Calculated properties

- zinc-blende HgSe (F-43m): SCAN TO phonon frequency at Γ 109 cm⁻¹ [expt.: zone-centre TO phonon 130 cm⁻¹]
- indium monotelluride (Fm-3m): r2SCAN0 TO phonon frequency at Γ 80.0 cm⁻¹
- hausmannite (manganese(II,III) oxide): B3LYP (remark: the highest polar mode's) TO phonon frequency at Γ 587 cm⁻¹
- spinel zinc thiochromite: revPBE (remark: the highest polar mode's) TO phonon frequency at Γ 350 cm⁻¹
- LiH (Fm-3m): B3LYP TO phonon frequency at Γ 538 cm⁻¹ [expt.: zone-centre TO phonon 588 cm⁻¹ (natural Li, infrared transmission)]
- B2 thallium chloride: MS2 TO phonon frequency at Γ 50.8 cm⁻¹ [expt.: zone-centre TO phonon 63.2 cm⁻¹]
- pyrophanite (MnTiO3) (R-3): RPBE (remark: the highest polar mode's) TO phonon frequency at Γ 622 cm⁻¹
- ilmenite-type magnesium titanate: r²SCAN (remark: the highest polar mode's) TO phonon frequency at Γ 712 cm⁻¹
- cubic aluminum antimonide: rVV10 TO phonon frequency at Γ 300 cm⁻¹ [expt.: zone-centre TO phonon 39.5 meV, or 319 cm⁻¹ (single crystal, 300 K, p-type, infrared reflectivity)]
- neodymium gallate (Pnma): r2SCAN+D3 (remark: the highest polar mode's) TO phonon frequency at Γ 609 cm⁻¹
- Bi2Mo2O9 (P21/c): r2SCAN+rVV10 (remark: the highest polar mode's) TO phonon frequency at Γ 919 cm⁻¹
- rock-salt magnesium sulfide (Fm-3m): rev-vdW-DF2 TO phonon frequency at Γ 234 cm⁻¹ [expt.: zone-centre TO phonon 251 cm⁻¹ (NaCl type)]